Simulation summary

## wurtzite AlN (P63mc), Ge on Al's site next to Ge on Al's site, charge -1, spin 1/2, about Cs symmetry, nucleus: Al with 4 N at 1.87 to 1.89 Å, 3.24 Å from the atom with the most spin, mean of 2 alike
PBEsol on HSE06 geometries results
remark: this charge is never the stable one; the isotropic part lacks core polarization
isotropic ²⁷Al hyperfine coupling a: 11.8 MHz
axial ²⁷Al hyperfine coupling b (A∥ = a + 2b): 1.53 MHz